Calculated properties

Q: What does r2SCAN give for CaPtAs (I4_1md)?
A: The stiffness coefficient c11 is 126 GPa, the stiffness coefficient c12 is 56.2 GPa, the stiffness coefficient c13 is 82.2 GPa, the stiffness coefficient c33 is 198 GPa, the stiffness coefficient c44 is 31.2 GPa and the stiffness coefficient c66 is 33.6 GPa.

Q: What does r2SCAN give for MnAs4 (C2/m)?
A: The stiffness coefficient c46 is -1.7 GPa.

Q: What does r2SCAN give for Au2P3 (C2/m)?
A: The stiffness coefficient c44 is 51.9 GPa, the stiffness coefficient c55 is 39.4 GPa, the stiffness coefficient c66 is 16.8 GPa, the stiffness coefficient c15 is -37.1 GPa, the stiffness coefficient c25 is 0.7 GPa and the stiffness coefficient c35 is -8.4 GPa.

Q: What does r2SCAN+rVV10 give for TeSe3O (P1)?
A: The stiffness coefficient c24 is -4.9 GPa, the stiffness coefficient c25 is -1.1 GPa, the stiffness coefficient c26 is -1.4 GPa, the stiffness coefficient c34 is 2.5 GPa, the stiffness coefficient c35 is -1.2 GPa and the stiffness coefficient c36 is -0.1 GPa.